When Ag at the Σ5 (310)[001] symmetric tilt grain boundary in bcc Mo (substituting on the most open Mo site, one solute atom per 0.78 nm²) is calculated with r2SCAN (remark: this method missed its lab check), the segregation energy from a substitutional site in bulk Mo (negative if bound) is -0.73 eV.

When Ti at the coincidence interface of Mo(110) with β-Si3N4(0001) (substituting on the most open Mo site, one solute atom per 1.05 nm², matched at 15:2 surface cells, rotated by 19.5°, Si3N4 strained by 3.6% and 1.5%) is calculated with r2SCAN (remark: not checked against measurements; an idealized interface, with no sites tried inside the Si3N4), the segregation energy from a substitutional site in bulk Mo (negative if bound) is -0.38 eV.

We ran r2SCAN on S at the coincidence boundary between Mo (001) and TiN (001) (substitutional at the most loosely packed Mo site, 0.79 nm² per solute, 8:9 supercell matching, rotation 45°, in-plane strain in TiN of -0.7% and -0.7%) (remark: not checked against measurements; an idealized interface, with no sites tried inside the TiN) and found that its segregation energy from a substitutional site in bulk Mo (negative if bound) is -1.47 eV.

We ran r2SCAN on chlorine segregated at the Mo(110)∥Si-terminated 3C-SiC(111) coincidence interface (area per solute 0.84 nm², supercell with 6:5 surface cells, rotation angle 19.5°, in-plane strains in SiC of 2.3% and 0.2%) (remark: not checked against measurements; an idealized interface, with no sites tried inside the SiC) and found that its segregation energy from a substitutional site in bulk Mo (negative if bound) (most stable site) is -2.62 eV.